Calculated properties

Formula	Case	Method	Remark	E$_{TS}$ (ref. neutral passivated site + h⁺ at the Si VBM) [eV]	E$_{FS}$ relative to neutral passivated site + hole at Si VBM [eV]
SiO2 on Si(001) (model 2)	Si dangling bond (backed by three Si, a centre of the Pb family) near the interface, 1.1 Å into the Si from interface 1, total charge +1, reaction: Si-H → bare Si + H in a nearby bond	hybrid DFT (HSE06)	one path at one site in one model; this method missed its lab check	2.34	1.61